Calculated properties

When B-doped SiGe (F-43m, 6.25% of Ge sites substituted, 1.5×10²¹ cm⁻³) (ordered alloy, periodically repeated neutral dopants, lattice constants fixed at the undoped r2SCAN values, no SOC) is calculated with LAK on r²SCAN geometries (remark: not checked against measurements), the number of free holes per dopant is 1.

When Ga-doped SiGe (F-43m, 6.25% of Ge sites substituted, 1.5×10²¹ cm⁻³) (ordered alloy, periodically repeated neutral dopants, lattice constants fixed at the undoped r2SCAN values, no SOC) is calculated with TASK on r²SCAN geometries (remark: not checked against measurements), the number of free holes per dopant is 1.

We ran HSE06 on r²SCAN geometries on In-substituted Si (Fd-3m, dopant site fraction 3.12%, dopant density 1.5×10²¹ cm⁻³) (periodically repeated neutral dopants, lattice constants fixed at the undoped r2SCAN values, no SOC) (remark: not checked against measurements) and found that its number of free holes per dopant is 1 and its theoretical band gap of the undoped host is 1.142 eV.

When Si$_{3}$Ge in the P-4m2 structure with 2.08% substitution of Ge by In (2.5×10²⁰ cm⁻³) (ordered alloy, periodically repeated neutral dopants, lattice constants fixed at the undoped r2SCAN values, no SOC) is calculated with LAK on r²SCAN geometries (remark: not checked against measurements), the number of free holes per dopant is 1.

We ran LAK on r²SCAN+rVV10 geometries on WSe$_{2}$ (2H polytype, P63/mmc) containing 5.0×10²⁰ Nb atoms per cm³ on 3.12% of its W lattice sites (bulk layered structure, periodically repeated neutral impurities, r2SCAN+rVV10 lattice of the pure host, spin-orbit coupling not included) (remark: not checked against measurements) and found that its number of free holes per dopant is 1.

When 3C-SiC:Al (F-43m, 0.926% of Si sites, [Al] = 4.5×10²⁰ cm⁻³) (periodically repeated neutral dopants, lattice constants fixed at the undoped r2SCAN values, no SOC) is calculated with r2SCAN (remark: not checked against measurements), the number of free holes per dopant is 1.

We ran HSE06 on r²SCAN geometries on Si (Fd-3m) with Ga on 3.12% of the Si sites (1.5×10²¹ cm⁻³) (periodic array of neutral dopants, at the undoped r2SCAN lattice, no spin-orbit coupling) (remark: not checked against measurements) and found that its number of free holes per dopant is 1 and its theoretical band gap of the undoped host is 1.142 eV.

When Ge (Fd-3m) with Ga on 0.781% of the Ge sites (3.4×10²⁰ cm⁻³) (periodic array of neutral dopants, at the undoped r2SCAN lattice, no spin-orbit coupling, conduction band edge taken at L) is calculated with r2SCAN (remark: not checked against measurements), the number of free holes per dopant is 1.